Calculations on the reaction cyclo[C(CH2CH3)(SiCl)CHCHCHCH]* → (EtCp)* + SiCl* on Ni/Si-terminated NiSi(111) with r2SCAN+rVV10//rev-vdW-DF2 (remark: not checked against measurements; the surface itself rearranges) yield a Δ_rE for separately adsorbed species of -1.11 eV.
Calculations on the reaction Al(CH3CH(CH2)CH3)2I* → Al(CH3CH(CH2)CH3)I* + CH3CH(CH2)CH3* on Al/Sc-terminated Al3Sc(111) with r2SCAN+rVV10//rev-vdW-DF2 (remark: this method puts whole depositions too far uphill; an adsorbate has partly split) yield a Δ_rE for separately adsorbed species of -0.09 eV.
With RPBE//rev-vdW-DF2, we obtain for the surface reaction MoF6(ads) + H(ads) → MoF5(ads) + HF(ads) on Mo/N-terminated β-Mo2N(001) (remark: this method puts whole depositions too far uphill) a Δ_rE for separately adsorbed species of -0.77 eV.
Calculations on the dissociation of adsorbed SiF2CH3 into adsorbed SiFCH3 and F on Mo(110) with r2SCAN+rVV10//rev-vdW-DF2 (remark: not checked against measurements) yield a Δ_rE for separately adsorbed species of 0.17 eV.